We ran r²SCAN on P at a vacancy trap on the Al sublattice of cubic intermetallic OsAl (space group #221) (P adjacent to 8 Os and 6 Al) (remark: not checked against measurements; the lone vacancy reconstructs, with one Os atom moved from its own site to a site of Al) and found that its binding energy E$_b$ between the vacancy and the P interstitial (zero-point vibrations omitted, positive if binding is favourable) is 6.53 eV and its E$_{bind}$(P_i–vacancy) incl. ZPE (attraction positive) is 6.58 eV.